Calculated properties

r2SCAN+U predicts that Li<sub>5</sub>Cu<sub>3</sub>Co<sub>2</sub>O<sub>10</sub> (C2/m) (species: O2, start: crystal) (remark: the crystal is unstable) has an O<sub>2</sub> release energy of 1.46 eV per molecule.